Calculated properties

## ferroelectric o-phase (Pca21) Hf0.5Zr0.5O2 (001) layer between two grounded W (110) contacts, 8 cation planes thick, ordered alloy, bcc W strained to fit the film, abrupt single-domain model, polarization counted from cubic fluorite, with 1/2 O added for each outermost cation at its top interface, at the bottom electrode
RPBE on r²SCAN+rVV10 geometries results
remark: the same calculation in r2SCAN+rVV10 missed its lab check; includes any change in the interface's bonding
change in the interfacial barrier E_C − E_F on ferroelectric switching (P away from minus toward the electrode): -0.48 eV

## BAs (F-43m), (100) biaxial tension, equal in-plane strains, zero out-of-plane normal stress
r2SCAN results
strain energy at 12% biaxial strain: 304.7 meV/atom
strain energy at 14% biaxial strain: 395.8 meV/atom
strain energy at 16% biaxial strain: 493.1 meV/atom
strain energy at 18% biaxial strain: 594.9 meV/atom
strain energy at 20% biaxial strain: 699.8 meV/atom
strain energy at 22% biaxial strain: 806.5 meV/atom